Simulation summary

* orthorhombic nickel monosilicide (space group #59), (001) surface plane, Ni-terminated, with Si beneath: r2SCAN surface energy σ 1.67 J/m2
* hexagonal LaTaGe3 (space group #194), (0001) surface plane, terminated by a half-occupied layer of Ta, with LaGe3 beneath: r2SCAN surface energy σ 1.40 J/m2
* orthorhombic ScMn2 (space group #63), (010) surface plane, Mn-terminated, with 2 Sc beneath: r2SCAN surface energy σ 1.68 J/m2
* rhombohedral ZnAlPSe (space group #160), (11-20) surface plane, ZnAlPSe-terminated, with ZnAlPSe beneath: r2SCAN surface energy σ 0.72 J/m2
* triclinic barium zinc pyrophosphate (space group #2), (010) surface plane, ZnO2-terminated, with O beneath: r2SCAN surface energy σ 0.42 J/m2
* monoclinic Ga2AlVO6 (space group #15), (100) surface plane, Ga-terminated, with O beneath: r2SCAN+U surface energy σ 1.39 J/m2
* Co2Pt (space group C2/m), (100) surface, ending in CoPt over 2 Co: r2SCAN surface energy σ 2.22 J/m2
* orthorhombic calcium pyroborate (space group #19), (100) surface plane, terminated by CaO2 (out of Ca2BO4), with B, a half-occupied layer of O, BO (out of Ca2BO4), Ca2O3 (out of Ca2BO4), B, a half-occupied layer of O, CaBO2 (out of Ca2BO4) and Ca2BO4 beneath: r2SCAN surface energy σ 0.69 J/m2